r2SCAN+rVV10 gives Bi2PtO6 (bismuth platinum oxide) (space group P312) a mass density of 9.48 g/cc, an E_hull (compound itself excluded from the hull) of 58 meV/atom and a cohesive energy of the solid of 4.15 eV atom⁻¹. r2SCAN+DMFT at 600 K with a fixed double counting predicts that CsTi2BiTe (cesium titanium bismuth telluride) (space group I4mm) (double counting: fixed, bands: r2scan, kelvin: 600) has a magnetic-ion character at the poorer band edge in DMFT, set to 0 if gapless or if a wide band determines the gap of 0.00 %. r2SCAN+DMFT at 600 K with a fixed double counting, paramagnetic predicts that Ti3MoC4 (titanium molybdenum carbide) (space group R-3m) has a theoretical paramagnetic-phase band gap from dynamical mean-field theory of 0.0 eV, a DFT+DMFT mass enhancement factor of 1.07, a Sommerfeld constant per formula unit calculated within DMFT of 4.6 mJ/(mol K²), a largest unscreened (instantaneous) local moment along one axis within DMFT of 1.71 μB and a largest long-lived local moment of the paramagnet along a single axis from dynamical mean-field theory of 0.07 μB. GGA-PBEsol gives intermetallic Mo3Fe (space group Pm-3n) a maximum atomic magnetic moment μ_max of 1.74 μB, a magnetisation μ0M of 0.39 T, an abs(P(EF)) of 18 % and an energetic preference for ferromagnetism over the lowest-lying alternative ordering of 7 meV per magnetic atom.